Within HSE06+D3(BJ), a molybdenum vacancy near the interface of amorphous SiO2 on monolayer MoS2 (3.1 Å into the monolayer MoS2 from interface 2, at a site bonded to 6 S, Fermi level at the VBM of monolayer MoS2, against bcc Mo) (remark: one site in one model; includes a wider rearrangement of the stack; not converged with the cell's size; a hybrid's energy for a metal is a doubtful reference; not checked against measurements) is found to have a formation energy, charge state +1 of 7.56 eV. HCO on CO-precovered Mo(110) (12.5 CO/nm²) (cell cross-section 1.12 nm^2) was studied in rev-vdW-DF2 (remark: this method missed its lab check on clean surfaces), where its formation energy referenced to gas-phase CH4, H2O and H2 equals 1.50 eV and its adsorption energy penalty vs. the clean surface (positive = weaker binding) equals 1.31 eV. an O vacancy near the interface of amorphous Al2O3 on monolayer MoS2 (6.3 Å into the amorphous Al2O3 from interface 2, at a site bonded to 3 Al, Fermi level at the VBM of monolayer MoS2, against O2 molecules) was studied in HSE06+D3(BJ) (remark: one site in one model; includes a wider rearrangement of the stack; an unsure charge correction; not checked against measurements), where its formation energy, charge state +1 equals 3.58 eV. Within rev-vdW-DF2, AlH3F adsorbed on the Al/Ru termination of RuAl(110) (remark: this method missed its lab check) is found to have an E_form (ref. Al(s), HF(g), H2(g)) of -3.91 eV. interstitial Ga near the a-Al2O3/a-InGa3Zn2O8 interface (6.8 Å into the amorphous InGa3Zn2O8 from interface 1, bonded to 4 O at charge +3, bonded to 1 In + 3 O at charge +1, Fermi level at the VBM of amorphous InGa3Zn2O8, against α-Ga) was studied in r2SCAN (remark: one site in one model; not converged with the cell's size; not checked against measurements), where its formation energy, charge state +3 equals -6.08 eV and its formation energy, charge state +1 equals -1.81 eV. Within HISS, interstitial O near the a-HfO2/a-In3GaZn2O8 interface (4.3 Å into the amorphous In3GaZn2O8 from interface 2, bonded to 2 In + 2 Zn at charge +2, bonded to 3 In + 1 Zn at charge -2, Fermi level at the VBM of amorphous In3GaZn2O8, against O2 molecules) (remark: one site in one model; includes a wider rearrangement of the stack; not converged with the cell's size; not checked against measurements) is found to have a formation energy, charge state -1 of 3.35 eV and a formation energy, charge state -2 of 4.64 eV. interstitial O in amorphous In-Zn oxide (In:Zn = 2:1) (at a site where it rests at charge 0 as a peroxide ion, with O bonded to In at 2.16 Å, In at 2.36 Å, In at 2.43 Å, In at 2.57 Å, and O bonded to In at 2.20 Å, In at 2.31 Å, Fermi level at the conduction band minimum, against ½O2) was studied in HSE06 (remark: a learned potential made the glass; not checked against measurements, and a related check on crystals missed; a single hole may be bound too weakly; one site in one model; a lower form of another sort isn't counted), where its formation energy of the defect in the -1 charge state equals 0.81 eV. an O vacancy in amorphous In-Si oxide (In:Si = 14:1) (mean over sites, Fermi level at the conduction band minimum, against ½O2) was studied in DD-PBE0 (remark: a learned potential made the glass; not checked against measurements), where its formation energy of the defect in the +2 charge state equals 2.57 eV.